DFT results

| Crystal | Space group | Functional | Result |
|---|---|---|---|
| rhombohedral BaPd₂Au | R3̄m | PET-OMAD-S (machine-learned potential) | lowest optical phonon at the zone centre (negative if imaginary) 37.73 cm⁻¹ |
| trigonal CaZn₅O₆ | P31m | LDA | volume 12.1 Å³ per atom |